At the hybrid DFT (HSE06) level, Bi₄Sb₄Te₁₁Se in No. 6 (remark: doubtful: it includes the strain energy of another functional's geometry) shows a formation energy referenced to the C2/m phases of BiSbTe₃ and BiSbSe₃ of 7.798 meV/atom.